| Compound | Method | Remark | Result |
|---|---|---|---|
| WC(11-20) on ScNi2(111) | r2SCAN+rVV10 | - | work of separation 4.52 J/m2; smallest cross-interface atomic separation 1.98 Å; Φ(WC) − Φ(ScNi2) -0.09 eV |
| P42/nmc HfO2(101) on F-43m CdTe(110) | r2SCAN+rVV10 | - | work of separation 0.46 J/m2; smallest cross-interface atomic separation 2.32 Å; potential step due to the interface dipole -0.18 eV |
| YAlO3(001)/Ag(111) interface | r2SCAN+rVV10 | this method failed a lab check: a work of adhesion's change between two substrates | work of separation 0.87 J/m2; W_adh (upper limit 2 × metal surface energy) 0.87 J/m2; Young contact angle θY 107 degrees |
| F-43m GaN(110) on P21/c ZnAs2(010) | r2SCAN+rVV10 | - | work of separation 0.67 J/m2; smallest cross-interface atomic separation 1.88 Å; potential step due to the interface dipole -0.53 eV |
| Fm-3m Ir2P(100) on Fddd TiSi2(111) | r2SCAN+rVV10 | - | work of separation 5.03 J/m2; smallest cross-interface atomic separation 2.22 Å; Φ(Ir2P) − Φ(TiSi2) 0.80 eV |
| V3Sb(100) on MgO(100) | r2SCAN+rVV10 | this method failed a lab check: work of separation | work of separation 1.28 J/m2 |
| Ti6O(0001) on Ti2O(0001) | r2SCAN+rVV10 | - | work of separation 4.90 J/m2; smallest cross-interface atomic separation 2.14 Å; Φ(Ti6O) − Φ(Ti2O) -0.67 eV |
| Ni2Ge(001) on ferroelectric orthorhombic ZrO2(210) | r2SCAN+rVV10 | this method failed a lab check: work of separation | work of separation 1.58 J/m2 |
| Ba2Bi2O5(10-1) on AlP(110) | r2SCAN+rVV10 | - | work of separation 0.49 J/m2; smallest cross-interface atomic separation 1.77 Å; potential step due to the interface dipole -1.42 eV |
| Ta2GaC(0001) on MgS(100) | r2SCAN+rVV10 | this method failed a lab check: work of separation | work of separation 1.61 J/m2 |
| Ag2SO4(011) on SrHfO3(001) | r2SCAN+rVV10 | - | work of separation 1.39 J/m2; smallest cross-interface atomic separation 2.27 Å; potential step due to the interface dipole -0.33 eV |
| MgAl2O4(110) on SiGe(110) | r2SCAN+rVV10 | - | work of separation 1.44 J/m2; smallest cross-interface atomic separation 1.75 Å; potential step due to the interface dipole -1.71 eV |
| Te4O9(0001) on SrMg2N2(0001) | r2SCAN+rVV10 | - | work of separation 1.07 J/m2; smallest cross-interface atomic separation 2.02 Å; potential step due to the interface dipole 1.20 eV |
| PtS(112) on CaMgC2O6(10-14) | r2SCAN+rVV10 | - | work of separation 1.12 J/m2; smallest cross-interface atomic separation 2.17 Å; potential step due to the interface dipole 1.41 eV |
| NiAs(10-10) on Ta2O5(100) | r2SCAN+rVV10 | this method failed a lab check: work of separation | work of separation 0.51 J/m2 |
| Ti2N(110) on TiAl3(112) | r2SCAN+rVV10 | - | work of separation 3.09 J/m2; smallest cross-interface atomic separation 2.57 Å; Φ(Ti2N) − Φ(TiAl3) -0.73 eV |